Computed values

Calculations on N<sub>2</sub>H<sub>4</sub> adsorbate on the (010) face of fluorinated β-Ga<sub>2</sub>O<sub>3</sub>, 2.9 terminal F/nm² and 8.7 bridging F/nm² (molecularly adsorbed at 0.73 per nm²) with HSE06-D3//r2SCAN+rVV10 (remark: not checked against measurements; the surface is metastable, as it has a lower form; a bond of the surface opens) yield a binding energy to the surface (negative if bound) of -2.19 eV.
Calculations on Ru(chd)(CO)3 adsorbed on Al-terminated RuAl(100) precovered with 6.2 CH3 per nm² (1.61 nm² cell, chd: 1,3-cyclohexadiene) with RPBE//rev-vdW-DF2 (remark: the same calculation in rev-vdW-DF2 missed its lab check on clean surfaces) yield a ΔE<sub>ads</sub> (negative for stable adsorption) of 0.52 eV and a weakening of adsorption relative to the clean surface (positive if weaker) of 0.24 eV.
With RPBE//rev-vdW-DF2, we obtain for Rh(C2H4)2(acac) adsorbed on Rh(111) precovered with 6.4 CH3 per nm² (1.57 nm² cell, acac: acetylacetonate) (remark: the same calculation in rev-vdW-DF2 missed its lab check on clean surfaces) a ΔE<sub>ads</sub> (negative for stable adsorption) of 0.47 eV.
With optB88-vdW//rev-vdW-DF2, we obtain for Mo(CH2CHCH2)Cp(CO)2 adsorbed on Mo(111) (remark: the same calculation in rev-vdW-DF2 missed its lab check; some starts fell apart, so it may be short-lived) a ΔE<sub>ads</sub> (negative for stable adsorption) of -4.61 eV and an energy of formation from Mo(s), CH<sub>4</sub>(g), H<sub>2</sub>O(g) and H<sub>2</sub>(g) of 7.61 eV.
Calculations on TiI₄/Al₃Ti(110) (Al termination, CH₃CH(CH₂)CH₃ precoverage 3.6 nm⁻²) (1.4 nm² surface supercell) with r2SCAN+rVV10//rev-vdW-DF2 (remark: the same calculation in rev-vdW-DF2 missed its lab check on clean surfaces; it may split as it lands) yield a ΔE<sub>ads</sub> (negative for stable adsorption) of -0.81 eV.
Calculations on N<sub>2</sub>O(ads) on Ir(111) (1.9 CH3C5H4/nm² preadsorbed) (A = 1.61 nm²) with r2SCAN+rVV10//rev-vdW-DF2 (remark: the same calculation in rev-vdW-DF2 missed its lab check on clean surfaces) yield a ΔE<sub>ads</sub> (negative for stable adsorption) of -1.04 eV.
Calculations on EtOH adsorbed on Si(100)-(2×1), with one Br on each dimer atom (molecularly adsorbed at 0.85 per nm²) with RPBE-D3//r2SCAN+rVV10 (remark: not checked against measurements) yield a binding energy to the surface (negative if bound) of -0.27 eV.
Calculations on MoF<sub>5</sub> adsorbed on the Mo-precovered (19.4 nm⁻²), Si-terminated (112) surface of tetragonal MoSi<sub>2</sub> (A = 1.24 nm²) with rev-vdW-DF2 (remark: this method missed its lab check on clean surfaces; the surface itself rearranges; an adsorbed state may be short-lived; it may split as it lands) yield a ΔE<sub>ads</sub> (negative for stable adsorption) of -6.05 eV and a weakening of adsorption relative to the clean surface (positive if weaker) of -3.30 eV.